| Compound | System | Method | Remark | Fermi level, counted upwards from the conduction band minimum, at which the ion takes two electrons and parts into a neutral O vacancy and a distant ion (charge +1) [eV] |
|---|---|---|---|---|
| F_O defect in melt-quenched amorphous InGaZnO₄ (quench rate: 270 K/ps) | where the host O had bonds of 1.84, 2.05, 2.14 and 2.18 Å to Ga, Zn, In and Zn, respectively | HISS | a learned potential made the glass; not checked against measurements; one site in one model | 0.05 |
| a-InGaZnO (In:Ga:Zn = 3:2:1) with one O atom replaced by Cl | site: O, original bonds: O–Ga 1.86 Å, O–Ga 1.95 Å, O–In 2.15 Å | HSE06 (relaxed in HSE06) | a learned potential made the glass; not checked against measurements; one site in one model; includes a lasting rearrangement of the glass | 0.99 |
| F on O's site in amorphous Ga-Zn oxide (Ga:Zn = 1:5) | at an O site originally bonded to Zn at 1.90 Å, Zn at 1.95 Å, Zn at 1.99 Å, Zn at 2.06 Å | HSE06 | a learned potential made the glass; not checked against measurements; one site in one model | 0.16 |